Computed values

Compound & Symmetry & Functional & Density of states within about 0.2 eV of the Fermi level [states/eV per atom] \\
\hline
Hf3NiP & Cmcm & BEEF-vdW & 0.497 \\